First-principles data

water attack on the Si-O bond of Si(OH)3-OH, assisted by NH3, in aqueous solution (with 3 extra explicit water molecules and 1 M etchant, via an associative route) was studied in r2SCAN-D4/SMD//B3LYP-D4 (remark: this method missed its lab check), where its Gibbs energy of the product complex relative to the separated reactants (25 °C) equals 14.9 kJ/mol.